{"formula": "NaAgCd4Ga2Se8", "sg": "No. 6", "xc": "DFT (PBEsol)", "aggregate compressional wave velocity VP [km s⁻¹]": 3.592, "polycrystalline shear wave velocity [km s⁻¹]": 1.644, "θD from the mean sound velocity [K]": 184.2}
{"formula": "Ti6ZnAl", "sg": "No. 200", "xc": "PET-OMAD-S (machine-learned potential)", "aggregate compressional wave velocity VP [km s⁻¹]": 6.020, "polycrystalline shear wave velocity [km s⁻¹]": 3.281, "θD from the mean sound velocity [K]": 434.8}
{"formula": "GaAl4BP6", "sg": "No. 8", "xc": "DFT (PBEsol)", "aggregate compressional wave velocity VP [km s⁻¹]": 7.624, "polycrystalline shear wave velocity [km s⁻¹]": 4.292, "θD from the mean sound velocity [K]": 534.9}
{"formula": "Ca2SnTe2Se", "sg": "C2/m", "xc": "DFT (PBEsol)", "remark": "doubtful: it relaxed to a cell whose proportions differ from the given one's by over 8%", "aggregate compressional wave velocity VP [km s⁻¹]": 3.999, "polycrystalline shear wave velocity [km s⁻¹]": 2.294, "θD from the mean sound velocity [K]": 245.1}
{"formula": "MgGeAsP", "sg": "No. 24", "xc": "DFT-LDA", "aggregate compressional wave velocity VP [km s⁻¹]": 5.287, "polycrystalline shear wave velocity [km s⁻¹]": 2.777, "θD from the mean sound velocity [K]": 326.9}
{"formula": "SrPdCu4", "sg": "No. 216", "xc": "SevenNet-0 (machine-learned potential)", "aggregate compressional wave velocity VP [km s⁻¹]": 3.957, "polycrystalline shear wave velocity [km s⁻¹]": 1.580, "θD from the mean sound velocity [K]": 212.8}
{"formula": "La2YTl3S3TeSe2", "sg": "No. 1", "xc": "DFT (PBEsol)", "aggregate compressional wave velocity VP [km s⁻¹]": 3.204, "polycrystalline shear wave velocity [km s⁻¹]": 1.763, "θD from the mean sound velocity [K]": 189.7}
{"formula": "GaAl2P2Sb", "sg": "No. 44", "xc": "DFT (PBEsol)", "aggregate compressional wave velocity VP [km s⁻¹]": 5.817, "polycrystalline shear wave velocity [km s⁻¹]": 3.265, "θD from the mean sound velocity [K]": 380.6}
{"formula": "Zr2V2SnGe", "sg": "No. 74", "xc": "HSE06 hybrid DFT", "aggregate compressional wave velocity VP [km s⁻¹]": 5.540, "polycrystalline shear wave velocity [km s⁻¹]": 2.832, "θD from the mean sound velocity [K]": 360.1}
{"formula": "InGaAl3As5", "sg": "No. 44", "xc": "HSE06 hybrid DFT", "aggregate compressional wave velocity VP [km s⁻¹]": 5.333, "polycrystalline shear wave velocity [km s⁻¹]": 3.049, "θD from the mean sound velocity [K]": 349.8}
{"formula": "MgHg3RhNi", "sg": "C2/m", "xc": "r2SCAN meta-GGA", "aggregate compressional wave velocity VP [km s⁻¹]": 3.679, "polycrystalline shear wave velocity [km s⁻¹]": 1.940, "θD from the mean sound velocity [K]": 238.1}
{"formula": "LuScIn4S8", "sg": "C2/m", "xc": "DFT (PBEsol)", "aggregate compressional wave velocity VP [km s⁻¹]": 4.119, "polycrystalline shear wave velocity [km s⁻¹]": 1.740, "θD from the mean sound velocity [K]": 204.8}
{"formula": "Ga2Al2S2Te3Se", "sg": "No. 1", "xc": "DFT (PBEsol)", "aggregate compressional wave velocity VP [km s⁻¹]": 3.388, "polycrystalline shear wave velocity [km s⁻¹]": 2.020, "θD from the mean sound velocity [K]": 221.7}
{"formula": "Au7Ga", "sg": "No. 225", "xc": "PET-OMat-S (machine-learned potential)", "aggregate compressional wave velocity VP [km s⁻¹]": 2.811, "polycrystalline shear wave velocity [km s⁻¹]": 0.661, "θD from the mean sound velocity [K]": 86.09}
{"formula": "Au3PS4", "sg": "No. 215", "xc": "PET-OMAD-S (machine-learned potential)", "aggregate compressional wave velocity VP [km s⁻¹]": 3.578, "polycrystalline shear wave velocity [km s⁻¹]": 1.267, "θD from the mean sound velocity [K]": 156.8}
{"formula": "ordered CuBr1.5Cl0.5", "sg": "No. 6", "xc": "rVV10", "aggregate compressional wave velocity VP [km s⁻¹]": 2.732, "polycrystalline shear wave velocity [km s⁻¹]": 1.429, "θD from the mean sound velocity [K]": 163.4}
{"formula": "ZrNbAl3Ga", "sg": "No. 160", "xc": "DFT (PBEsol)", "aggregate compressional wave velocity VP [km s⁻¹]": 6.738, "polycrystalline shear wave velocity [km s⁻¹]": 4.047, "θD from the mean sound velocity [K]": 526.7}
{"formula": "NbZn3Pt4", "sg": "No. 139", "xc": "HSE06 hybrid DFT", "aggregate compressional wave velocity VP [km s⁻¹]": 4.455, "polycrystalline shear wave velocity [km s⁻¹]": 2.151, "θD from the mean sound velocity [K]": 292.3}
{"formula": "BiSb3In4O12", "sg": "Pm", "xc": "DFT (PBEsol)", "aggregate compressional wave velocity VP [km s⁻¹]": 5.165, "polycrystalline shear wave velocity [km s⁻¹]": 2.699, "θD from the mean sound velocity [K]": 378.5}
{"formula": "RuTiAl", "sg": "No. 107", "xc": "DFT (PBEsol)", "aggregate compressional wave velocity VP [km s⁻¹]": 6.446, "polycrystalline shear wave velocity [km s⁻¹]": 3.419, "θD from the mean sound velocity [K]": 467.0}
{"formula": "Pt7Sn", "sg": "Fm-3m", "xc": "PET-MAD-S 1.6 (machine-learned potential)", "aggregate compressional wave velocity VP [km s⁻¹]": 3.902, "polycrystalline shear wave velocity [km s⁻¹]": 1.561, "θD from the mean sound velocity [K]": 209.7}
{"formula": "Ti3NbN4", "sg": "No. 25", "xc": "DFT (PBEsol)", "aggregate compressional wave velocity VP [km s⁻¹]": 9.198, "polycrystalline shear wave velocity [km s⁻¹]": 5.369, "θD from the mean sound velocity [K]": 827.8}
{"formula": "MgTiNi4", "sg": "No. 216", "xc": "MACE-MPA-0 (machine-learned potential)", "aggregate compressional wave velocity VP [km s⁻¹]": 6.080, "polycrystalline shear wave velocity [km s⁻¹]": 3.205, "θD from the mean sound velocity [K]": 456.8}
{"formula": "ScTi7", "sg": "No. 187", "xc": "DFT (PBEsol)", "aggregate compressional wave velocity VP [km s⁻¹]": 6.249, "polycrystalline shear wave velocity [km s⁻¹]": 3.376, "θD from the mean sound velocity [K]": 433.1}
{"formula": "Ba2Ga3Si", "sg": "P6/mmm", "xc": "DFT (PBEsol)", "aggregate compressional wave velocity VP [km s⁻¹]": 4.266, "polycrystalline shear wave velocity [km s⁻¹]": 2.651, "θD from the mean sound velocity [K]": 290.9}
{"formula": "ScAlB4", "sg": "No. 47", "xc": "DFT (PBEsol)", "aggregate compressional wave velocity VP [km s⁻¹]": 10.72, "polycrystalline shear wave velocity [km s⁻¹]": 6.567, "θD from the mean sound velocity [K]": 1035}
{"formula": "AlGaSe3", "sg": "No. 9", "xc": "DFT (PBEsol)", "aggregate compressional wave velocity VP [km s⁻¹]": 3.341, "polycrystalline shear wave velocity [km s⁻¹]": 1.913, "θD from the mean sound velocity [K]": 210.0}
{"formula": "Ca2AuNi2", "sg": "Immm", "xc": "DFT (PBEsol)", "aggregate compressional wave velocity VP [km s⁻¹]": 4.199, "polycrystalline shear wave velocity [km s⁻¹]": 2.161, "θD from the mean sound velocity [K]": 271.1}
{"formula": "TiNb6In", "sg": "No. 200", "xc": "SevenNet-0 (machine-learned potential)", "aggregate compressional wave velocity VP [km s⁻¹]": 5.275, "polycrystalline shear wave velocity [km s⁻¹]": 2.466, "θD from the mean sound velocity [K]": 310.8}
{"formula": "K2NaAs", "sg": "No. 216", "xc": "MACE-MPA-0 (machine-learned potential)", "aggregate compressional wave velocity VP [km s⁻¹]": 3.474, "polycrystalline shear wave velocity [km s⁻¹]": 1.716, "θD from the mean sound velocity [K]": 187.5}
{"formula": "BaPt2Au3", "sg": "No. 65", "xc": "HSE06 hybrid DFT", "aggregate compressional wave velocity VP [km s⁻¹]": 3.510, "polycrystalline shear wave velocity [km s⁻¹]": 1.829, "θD from the mean sound velocity [K]": 220.9}
{"formula": "Mn5Ga", "sg": "No. 65", "xc": "DFT (PBEsol)", "aggregate compressional wave velocity VP [km s⁻¹]": 6.481, "polycrystalline shear wave velocity [km s⁻¹]": 3.440, "θD from the mean sound velocity [K]": 512.9}